Calculated properties

* InGaZnO4 in a low-density amorphous state at 5.24 g/cm³, Zn atom (bonded to 5 O at 1.97 to 2.16 Å), defect-free, melt-quenched sample 2: LAK on r2SCAN geometries (remark: such values missed their lab check; a learned potential made the glass; the sign means little, as η is near 1) quadrupole coupling C_Q of ⁶⁷Zn 19.3 MHz